Computed values

Q: What does ωB97M-V//ωB97X-D3(BJ) give for gaseous CrO(NEtMe)2 (name: bis(ethylmethylamido)oxochromium) (remark: not checked against measurements; spin-contaminated)?
A: The adiabatic ionization potential is 7.08 eV.

Q: What does ωB97M-V//ωB97X-D3(BJ) give for gaseous WHEt4 (name: tetraethylhydridotungsten) (remark: not checked against measurements; a ground state's spin is unsure)?
A: The adiabatic ionization energy (rearranged cation) is 6.27 eV.

Q: What does ωB97M-V//ωB97X-D3(BJ) give for gaseous Sb(NEtMe)(OH) (name: (ethylmethylamido)(hydroxo)antimony) (remark: not checked against measurements)?
A: The adiabatic ionization potential is 6.31 eV.

Q: What does CCSD(T)//ωB97X-D3(BJ) give for gaseous MnCp2 (name: bis(cyclopentadienyl)manganese) (remark: a ground state's spin is unsure)?
A: The adiabatic ionization potential is 6.10 eV.

Q: What does PBE0-D3(BJ)//ωB97X-D3(BJ) give for gaseous TeMe(NHtBu) (name: (tert-butylamido)(methyl)tellurium) (remark: not checked against measurements; the ion is at best metastable)?
A: The adiabatic ionization potential is 7.01 eV.

Q: What does B2GP-PLYP-D3(BJ)//ωB97X-D3(BJ) give for gaseous RuO2 (name: ruthenium dioxide) (remark: not checked against measurements; this method's vertical and adiabatic electronic energies are in an impossible order, so at least one is poor)?
A: The adiabatic ionization potential is 10.09 eV.

Q: What does ωB97M-V//ωB97X-D3(BJ) give for gaseous Y(NEtMe)(OH) (name: (ethylmethylamido)(hydroxo)yttrium) (remark: not checked against measurements)?
A: The adiabatic ionization energy (rearranged cation) is 5.12 eV.

Q: What does ωB97M-V//ωB97X-D3(BJ) give for gaseous SbMe(OSiMe3) (name: methyl(trimethylsiloxo)antimony) (remark: not checked against measurements)?
A: The adiabatic ionization potential is 7.06 eV.

Q: What does PBE0-D3(BJ)//ωB97X-D3(BJ) give for gaseous SeH(NEt2) (name: (diethylamido)hydridoselenium) (remark: not checked against measurements; the ion is at best metastable)?
A: The adiabatic ionization potential is 7.33 eV.

Task: estimate the ωB97M-V//ωB97X-D3(BJ) result for gaseous WOCl3(thf) (name: trichlorooxo(tetrahydrofuran)tungsten) (remark: not checked against measurements).
Answer: adiabatic ionization potential 7.61 eV

Task: estimate the ωB97M-V//ωB97X-D3(BJ) result for gaseous As(OtBu)2 (name: bis(tert-butoxo)arsenic) (remark: not checked against measurements).
Answer: adiabatic ionization potential 6.37 eV

Task: estimate the PBE0-D3(BJ)//ωB97X-D3(BJ) result for gaseous BMe2(NiPr2) (name: (diisopropylamino)dimethylborane) (remark: not checked against measurements).
Answer: adiabatic ionization potential 7.69 eV